Simulation summary

Hf₃Zr₃ZnBi₂ (P31m, #157), substitutional Si impurity at the Bi site, 1 in 12; DFT-r2SCAN; lattice constant a 7.679 Å; lattice constant c 3.883 Å; mean distance from the doped site to its 9 nearest neighbours 2.913 Å; change in volume per atom -1.026 %
Hf₂ZrSiC₄ (P3m1, #156), substitutional In impurity at the Si site, 1 in 4; DFT-r2SCAN; lattice constant a 3.566 Å; lattice constant c 10.83 Å; mean distance from the doped site to its nearest neighbour 2.217 Å; change in volume per atom 1.975 %
PtPd₉Au₂ (P4/mmm, #123), substitutional In impurity at the Pd site (site 2 of 4), 1 in 18; DFT-r2SCAN; lattice constant a 3.945 Å; lattice constant c 11.97 Å; mean distance from the doped site to its 12 nearest neighbours 2.823 Å; change in volume per atom 1.179 %
TiHf₂NbC₄ (R3m, #160); DFT-r2SCAN; lattice constant a 3.205 Å; lattice constant c 31.27 Å
Ti₅Te₄ (I4/m, #87), substitutional Mn impurity at the Ti site (12-fold site), 20% Mn; DFT-PBEsol; lattice constant a 9.847 Å; lattice constant c 3.758 Å; mean distance from the doped site to its 12 nearest neighbours 2.807 Å; change in volume per atom -1.964 %
CuHf₂Bi₃ (P4̄m2, #115), substitutional Ge impurity at the Bi site (8-fold site), 1 in 12; DFT-r2SCAN; lattice constant a 4.000 Å; lattice constant c 8.665 Å; mean distance from the doped site to its 8 nearest neighbours 2.786 Å; change in volume per atom -1.819 %
Sr2TiTaO6 (Fm-3m), Rb substituting for Sr, 1 in 8; DFT-r2SCAN; lattice constant a 7.951 Å; mean distance from the doped site to its 12 nearest neighbours 2.882 Å; change in volume per atom 0.047 %
hexagonal GaTe (P63/mmc), P substituting for Ga, 6.25% P; r²SCAN+D3(BJ); lattice constant a 4.060 Å; lattice constant c 17.07 Å; mean distance from the doped site to its 4 nearest neighbours 2.750 Å; change in volume per atom 0.220 %
SnGeSeTe (Cc); DFT-PBEsol; lattice constant a 8.621 Å; lattice constant b 8.416 Å; lattice constant c 7.304 Å
Sc₂ZnAl₃ (R3̄m, #166), substitutional Lu impurity at the Sc site, 1 in 8; DFT-r2SCAN; lattice constant a 5.356 Å; lattice constant c 12.83 Å; mean distance from the doped site to its 16 nearest neighbours 3.165 Å; change in volume per atom 0.830 %
Ni₂Se₃ (R3̄c, #167); DFT-PBEsol; lattice constant a 6.103 Å; lattice constant c 15.54 Å; density 7.040 g/cm³; mean distance to the nearest neighbour 2.369 Å; shortest distance between two atoms 2.369 Å
WO3 (P-421m), Ge substituting for W, 1 in 8; DFT-r2SCAN; lattice constant a 7.497 Å; lattice constant c 3.902 Å; mean distance from the doped site to its 6 nearest neighbours 1.872 Å; change in volume per atom -1.710 %
Mn₂CoAl (F4̄3m, #216), substitutional Au impurity at the Al site, 6.25% Au; DFT-r2SCAN (remark: doubtful: the run may have ended in a false, metastable or unconverged electronic or spin state); lattice constant a 5.904 Å; mean distance from the doped site to its 8 nearest neighbours 2.623 Å; change in volume per atom -0.140 %
Ni2InZn (I4/mmm); DFT-r2SCAN; lattice constant a 4.231 Å; lattice constant c 5.996 Å; density 9.209 g/cm³; mean distance to the nearest neighbour 2.593 Å; mean distance from In to its 12 nearest neighbours 2.726 Å
Sc2NbZn (P4/mmm), Ti substituting for Nb, 1 in 8; DFT-r2SCAN; lattice constant a 3.133 Å; lattice constant c 7.957 Å; mean distance from the doped site to its 12 nearest neighbours 3.082 Å; change in volume per atom 0.044 %
In₇As₆Sb (P1, #1), substitutional Sn impurity at the As site (site 5 of 6), 1 in 12; DFT-r2SCAN; lattice constant a 4.349 Å; lattice constant b 9.865 Å; lattice constant c 10.77 Å; mean distance from the doped site to its 4 nearest neighbours 2.768 Å; change in volume per atom 1.361 %